{"formula": "Cu2STe", "sg": "P-4m2", "case": "+0.8% biaxial strain in the (100) plane", "xc": "HSE06 hybrid DFT", "average DOS within approximately ±0.2 eV of the Fermi level [states/eV per atom]": 0.441, "avg. Fermi velocity vF [10⁵ m/s]": 6.084}
{"formula": "La4Sc4SeS", "sg": "C2/m", "case": "on the lattice of La4Al4SeS", "xc": "r2SCAN meta-GGA", "average DOS within approximately ±0.2 eV of the Fermi level [states/eV per atom]": 1.182}
{"formula": "Hf6PtAl2", "sg": "P-62m", "xc": "vdW-DF3-opt2", "average DOS within approximately ±0.2 eV of the Fermi level [states/eV per atom]": 0.864}
{"formula": "CaCrF6", "sg": "R-3m", "case": "on the lattice of SrCrF6", "xc": "SOGGA11", "average DOS within approximately ±0.2 eV of the Fermi level [states/eV per atom]": 0.989, "spin polarization near EF [%]": 100, "largest atomic spin magnetic moment [Bohr magnetons]": 1.948}
{"formula": "Heusler ScNi2Sn", "xc": "DFT (PBEsol)", "average DOS within approximately ±0.2 eV of the Fermi level [states/eV per atom]": 0.635, "avg. Fermi velocity vF [10⁵ m/s]": 3.766, "orientationally averaged unscreened plasma frequency [eV]": 3.937, "mean ρ0 × λ over crystal directions [10⁻¹⁶ Ω m²]": 12.60}
{"formula": "AgGa2Ge", "sg": "P4/mmm", "xc": "MS-B86bl", "average DOS within approximately ±0.2 eV of the Fermi level [states/eV per atom]": 0.364}
{"formula": "YPdZnSi2", "sg": "I-4m2", "xc": "DFT-LDA", "average DOS within approximately ±0.2 eV of the Fermi level [states/eV per atom]": 0.198}
{"formula": "Nb5Ru", "sg": "Cmmm", "xc": "HISS", "average DOS within approximately ±0.2 eV of the Fermi level [states/eV per atom]": 0.644}
{"formula": "YRuIrGa2", "sg": "I-4m2", "xc": "DFT (PBEsol)", "average DOS within approximately ±0.2 eV of the Fermi level [states/eV per atom]": 0.480, "GH [GPa]": 32.10, "aggregate Young's modulus Y (VRH) [GPa]": 89.45, "single-crystal elastic constant C11 [GPa]": 182.0, "single-crystal elastic constant C12 [GPa]": 103.5, "single-crystal elastic constant C13 [GPa]": 126.6}
{"formula": "NbNiSn", "sg": "P63/mmc", "xc": "N12-SX", "average DOS within approximately ±0.2 eV of the Fermi level [states/eV per atom]": 0.347}
{"formula": "Sr2GaO4", "sg": "I4/mmm", "case": "on the lattice of Sr2AlO4", "xc": "HSE06 hybrid DFT", "remark": "doubtful: the average over energy may be far from the value at the Fermi level itself, and can even change the other way", "average DOS within approximately ±0.2 eV of the Fermi level [states/eV per atom]": 0.894}
{"formula": "Ir5Ni", "sg": "P4/mmm", "case": "-2% biaxial strain in the (110) plane", "xc": "HSE06 hybrid DFT", "average DOS within approximately ±0.2 eV of the Fermi level [states/eV per atom]": 0.644, "ΔE vs. the undeformed cell [meV per atom]": 23.38, "mean in-plane stress σ∥ (positive = tensile) [GPa]": -14.49}
{"formula": "PdCuAl2", "sg": "Fm-3m", "xc": "AM05", "average DOS within approximately ±0.2 eV of the Fermi level [states/eV per atom]": 0.201, "avg. Fermi velocity vF [10⁵ m/s]": 12.15}
{"formula": "CuO", "sg": "P42/mmc", "case": "on the lattice of AgO", "xc": "BEEF-vdW", "average DOS within approximately ±0.2 eV of the Fermi level [states/eV per atom]": 0.676, "avg. Fermi velocity vF [10⁵ m/s]": 2.555, "orientationally averaged unscreened plasma frequency [eV]": 2.900, "in-plane Drude plasma frequency [eV]": 2.461, "c-axis Drude plasma frequency [eV]": 3.620, "mean ρ0 × λ over crystal directions [10⁻¹⁶ Ω m²]": 16.61}
{"formula": "ScNb2Mn3", "sg": "P4/mmm", "case": "at 2 GPa", "xc": "HSE06 hybrid DFT", "remark": "doubtful: the run may have ended in a false, metastable or unconverged electronic or spin state", "average DOS within approximately ±0.2 eV of the Fermi level [states/eV per atom]": 0.448, "spin polarization near EF [%]": -42.46, "largest atomic spin magnetic moment [Bohr magnetons]": 4.069}
{"formula": "MgLaNi4", "sg": "F-43m", "xc": "r2SCAN+rVV10", "average DOS within approximately ±0.2 eV of the Fermi level [states/eV per atom]": 0.898}
{"formula": "Sn3Si4C3", "sg": "R3m", "xc": "DFT (PBEsol)", "average DOS within approximately ±0.2 eV of the Fermi level [states/eV per atom]": 0.207, "GH [GPa]": 22.07, "aggregate Young's modulus Y (VRH) [GPa]": 61.21, "single-crystal elastic constant C11 [GPa]": 131.1, "single-crystal elastic constant C12 [GPa]": 44.00, "single-crystal elastic constant C13 [GPa]": 72.18}
{"formula": "Co2GaGe", "sg": "Fm-3m", "xc": "optB88-vdW", "average DOS within approximately ±0.2 eV of the Fermi level [states/eV per atom]": 0.418, "avg. Fermi velocity vF [10⁵ m/s]": 4.610, "spin polarization near EF [%]": 27.33, "largest atomic spin magnetic moment [Bohr magnetons]": 0.637}
{"formula": "B2 PdIn", "xc": "DFT (PBEsol)", "average DOS within approximately ±0.2 eV of the Fermi level [states/eV per atom]": 0.345, "avg. Fermi velocity vF [10⁵ m/s]": 10.05}
{"formula": "WRu", "sg": "Pmma", "case": "on the lattice of WPt", "xc": "BLYP", "average DOS within approximately ±0.2 eV of the Fermi level [states/eV per atom]": 1.250, "avg. Fermi velocity vF [10⁵ m/s]": 3.570}
{"formula": "CaCd5", "sg": "P6/mmm", "case": "on the lattice of CaAu5", "xc": "PBEsol+SOC", "average DOS within approximately ±0.2 eV of the Fermi level [states/eV per atom]": 0.318}
{"formula": "Cd4Pd2GaAl", "sg": "P-6m2", "xc": "DFT (PBEsol)", "average DOS within approximately ±0.2 eV of the Fermi level [states/eV per atom]": 0.222, "GH [GPa]": 47.68, "aggregate Young's modulus Y (VRH) [GPa]": 124.1, "single-crystal elastic constant C11 [GPa]": 174.2, "single-crystal elastic constant C12 [GPa]": 87.30, "single-crystal elastic constant C13 [GPa]": 62.61}
{"formula": "Pt2MgGa", "sg": "P4/mmm", "case": "on the lattice of Pt2AgGa", "xc": "DFT-LDA", "average DOS within approximately ±0.2 eV of the Fermi level [states/eV per atom]": 0.238}
{"formula": "Co3Ga2Ge", "sg": "Cmmm", "case": "+3.6% shear strain between [100] and [001]", "xc": "HSE06 hybrid DFT", "average DOS within approximately ±0.2 eV of the Fermi level [states/eV per atom]": 0.279, "spin polarization near EF [%]": -5.37, "largest atomic spin magnetic moment [Bohr magnetons]": 1.034, "ΔE vs. the undeformed cell [meV per atom]": 3.842, "shear stress [GPa]": 2.751}